Calculated properties

Compound  Symmetry  Theory  Result
Y3GeS6  Cmc21  r²SCAN  mean Bader charge (Y) 2.04 e; mean Bader charge (Ge) 1.10 e; mean Bader charge (S) -1.20 e
Mg6RhAg5  Immm  r²SCAN  mean Bader charge (Mg) 1.56 e; mean Bader charge (Rh) -2.34 e; mean Bader charge (Ag) -1.41 e
NaCaUCl6  P-31c  r2SCAN+U  mean Bader charge (Na) 0.90 e; mean Bader charge (Ca) 1.60 e; mean Bader charge (U) 2.14 e; mean Bader charge (Cl) -0.77 e
RbGeNbS5  P-1  r2SCAN+rVV10  mean Bader charge (Rb) 0.85 e; mean Bader charge (Ge) 1.41 e; mean Bader charge (Nb) 2.04 e; mean Bader charge (S) -0.86 e